product complex of the gas-phase protolysis WH2Cp2 + HI → WH2CpI + CpH, singlet state | PW6B95-D3(BJ)//ωB97X-D3(BJ) (remark: not checked against measurements) | enthalpy relative to the separated reactants at 298 K: -28.2 kJ mol⁻¹
reactant-side complex (gas-phase protolysis, InF₃ + HI → InF₂I + HF), singlet state | ωB97M-V//ωB97X-D3(BJ) (remark: not checked against measurements) | enthalpy relative to the separated reactants at 298 K: -48.0 kJ mol⁻¹
reactant complex of the gas-phase reaction Ru(cyclo[CHCHCHCHN])(EtCp) + SiF(OSiH3)3 → Ru(EtCp)F + Si(OSiH3)3(cyclo[NCHCHCHCH]), singlet; second reactant: a molecular model of a fluoride; surface modeled: silica | PW6B95-D3(BJ)//ωB97X-D3(BJ) (remark: not checked against measurements) | enthalpy relative to the separated reactants at 298 K: -36.9 kJ mol⁻¹
the reactant complex of the gas-phase protolysis MoO2Br2 + (CH3)2NNH2 → MoO2(CH3N(CH3)NH)Br + HBr, singlet | PW6B95-D3(BJ)//ωB97X-D3(BJ) (remark: not checked against measurements) | enthalpy relative to the separated reactants at 298 K: -79.6 kJ mol⁻¹